r²SCAN run on TiTaAl2C4(010) slab (space group C2/m), 4.6 Å film finished: surface formation energy = 3.08 J m-2
GGA-PBEsol run on ordered AlP0.4Sb0.6(100) slab (space group Imm2), 4.2 Å film finished: surface formation energy = 0.59 J m-2
PET-OMat-S+D3(BJ) (machine-learned potential) run on RbTlS(110) slab (space group C2/m), 8.4 Å film finished: surface formation energy = 0.27 J m-2
r²SCAN run on Fe6PdNi5(010) slab (space group Cmmm), 5.3 Å film finished: surface formation energy = 2.57 J m-2